Calculated properties

the gas-phase oxidative addition Ru(CH3)Cp(CO) + HBr → RuH(CH3)CpBr(CO) was studied in ωB97X-D3(BJ) (remark: a species has a lower, rearranged form), where its ΔS of reaction at 1 bar and 298 K equals -164.2 J/(mol K) and its change in zero-point energy on reaction equals 17.3 kJ mol⁻¹. the reaction CCOH* → CCO* + H* on Al/Ru-terminated RuAl(110) was studied in rev-vdW-DF2 (remark: this method missed its lab check), where its barrier height from the adsorbed reactant to the transition state equals 0.87 eV. Within HISS, a Sr-on-La substitution (Sr_La) in rhombohedral LaAlO3 (N↑ − N↓ equivalent to 1 μB at q = 0 and 0 μB at q = -1) is found to have a generalized coordinate change ΔQ, charge states 0/-1 of 2.98 amu^½ Å and a maximum ionic displacement between the 0 and -1 charge states of 0.13 Å. Within binary-encounter-Bethe (BEB) theory on G0W0 levels//ωB97X-D3(BJ), gaseous SiCl(NMe2)3 (name: chlorotris(dimethylamino)silane) (remark: not checked against measurements) is found to have an electron energy at which the ionization cross section peaks of 72 eV. Within ωB97M-V/SMD//B3LYP-D4, Si-Si scission by HF2⁻(aq) (Si model cluster: Si(SiH3)(OH)2-SiH3) (+1 explicit H2O, [etchant] = 1 M, associative route) (remark: this method missed its lab check; with so few waters the separated reactants lie too high, so the etchant seems too reactive) is found to have a relative Gibbs energy of the pre-reactive complex (25 °C, separated reactants as zero) of 6.9 kJ mol⁻¹, a Gibbs free energy of the first intermediate (adduct) relative to the separated reactants at 25 °C of 22.3 kJ mol⁻¹, a G_rel of the second TS (Si–Si bond rupture, 25 °C, zero at the isolated reactants) of 51.7 kJ mol⁻¹, a G_rel of intermediate 2 after bond scission and attachment of a new group to the center (25 °C, reference: separated reactants) of 30.2 kJ mol⁻¹, a relative free energy of TS3 (2 H transfers, 25 °C, isolated reactants = 0) of 32.8 kJ mol⁻¹ and a Gibbs free energy of the product complex relative to the separated reactants at 25 °C of -107.2 kJ mol⁻¹. A vanadium-on-Sn substitution in tetragonal rutile SnO2 (most stable geometry for each charge state) was studied in DD-r2SCAN (remark: not checked against measurements), where its lowest principal value of the elastic dipole tensor for q = +1, EF = E_VBM (positive = expansive) equals -15.2 eV, its elastic dipole tensor, middle principal component, q = +1, EF at VBM, positive if the defect expands the lattice equals -14.2 eV and its elastic dipole tensor, max. principal value (q = +1, EF at VBM, > 0 for expansion) equals -7.0 eV. Within dielectric-dependent r2SCAN hybrid on r2SCAN geometries, As_Si at an a-type edge threading dislocation in SiC in P63mc (4H form, slip vector 1/3⟨11-20⟩ on (1-100), line sense along [0001], best core structure found by energy, defect repeat distance along the line 10.1 Å) (remark: the same calculation in r2SCAN missed its lab check in Si; may not be converged with the cell's size; a better reconstructed core would probably bind less) is found to have a binding energy to the dislocation (positive = attractive) for a mid-gap Fermi level, charge state 0 at the core and +1 in the bulk of 1.64 eV. An O atom (bonded to 1 In and 3 Zn at 1.96 to 2.08 Å) in amorphous In-Ga-Zn-O (In:Ga:Zn = 1:2:1) (pristine, quenched model 5) was studied in HSE06 on r2SCAN geometries (remark: such values missed their lab check; a learned potential made the glass), where its ¹⁷O QCC (C_Q) equals -2.57 MHz. Within RPBE//r2SCAN+rVV10, the reaction Zn-O-H* + SiCl4 → Zn-O-SiCl3* + HCl (next cycle's ligand exchange; following O-H* + ZnMe2 → O-ZnMe* + CH4 and then O-ZnMe* + H2O → O-Zn(OH)* + CH4; the grafted Zn is bonded to one O and one OH of the surface) on α-cristobalite SiO2(101) with 4.9 single silanols per nm² (1.63 nm² cell) (remark: not checked against measurements) is found to have a reactant Ead (negative for exothermic adsorption) of 0.29 eV and a reaction energy from separated reactants to separated products at the most favorable site found of -0.18 eV. Within r²SCAN, sodium chloride (NaCl) in Fm-3m ([100] tensile deformation with full transverse and shear relaxation) (remark: not checked against measurements; approximate; only a few wavevectors were tested) is found to have a soft-phonon-limited theoretical strength (true stress) of 2.95 GPa and an engineering strain at which the crystal first becomes unstable in tension of 10.2 %. Within HSE06 on r2SCAN geometries, an In atom (bonded to 5 O; 3.19 Å from the defect) at an O vacancy (charge +2; the missing O was bonded to 2 In, 1 Ga and 1 Zn; nearest metals Ga at 2.1 Å, Zn at 2.4 Å, In at 2.4 Å, In at 2.7 Å and Ga at 3.0 Å) in amorphous In-Ga-Zn oxide (In:Ga:Zn = 2:1:2) (remark: such values missed their lab check, which had only other elements; a learned potential made the glass; includes a lasting rearrangement of the glass; the sign means little, as η is near 1) is found to have a ¹¹⁵In NQCC (C_Q) of 188 MHz. Within r²SCAN, an O atom (bonded to 1 In and 3 Zn; 3.33 Å from the defect) at an O vacancy holding two H (charge +2; as one H on metal and a hydroxyl; the missing O was bonded to 2 In and 1 Zn; nearest metals Zn at 1.9 Å, In at 2.0 Å, In at 2.0 Å, In at 3.2 Å and Zn at 3.9 Å) in amorphous In-Zn oxide (In:Zn = 1:2) (remark: not checked against measurements; a learned potential made the glass; without the cell's charged background, about 0.2 eV higher per unit of positive charge; with the core hole its sign may differ) is found to have an initial-state ΔBE(O 1s) vs. the O mean in the defect-free film of 0.36 eV and an O 1s binding energy shift without final-state effects, relative to the same atom in the absence of the defect of -0.06 eV.